Calculated properties

compound & theory & d_min (film–substrate) [Å] & interface dipole Δ [eV] \\
\hline
HfSi(110)/Gd2O3(110) junction & r2SCAN+rVV10 & 1.75 & 2.51 \\
TiH2(112)/Si2CN4(100) junction & r2SCAN+rVV10 & 1.94 & -1.45 \\
Dy(10-10)/SmSI(0001) junction & r2SCAN+rVV10 & 3.03 & -0.26 \\
TmMg(110)/FeGa3(101) junction & r2SCAN+rVV10 & 2.60 & -0.51 \\
Sn(100)/DyNiSb(110) junction & r2SCAN+rVV10 & 2.59 & 0.31 \\
Cr2AlC(0001)/ferroelectric orthorhombic HfO2(210) junction & r2SCAN+rVV10 & 2.05 & 1.26 \\
SrSn(010)/AlWO4(20-1) junction & r2SCAN+rVV10 & 2.30 & -2.81 \\
ZrN(100)/SrO(100) junction & r2SCAN+rVV10 & 2.12 & 1.51 \\
Pd2Si(10-10)/TiS3(001) junction & r2SCAN+rVV10 & 2.32 & -0.26 \\
Pm-3m YZn(100) on I4/mmm K2HgO2(001) & r2SCAN+rVV10 & 2.12 & 1.84 \\
Nb3B2(100)/BaNiF6(11-20) junction & r2SCAN+rVV10 & 1.93 & -3.15 \\
IrO2(101)/Mg2PN3(100) junction & r2SCAN+rVV10 & 1.90 & 2.33 \\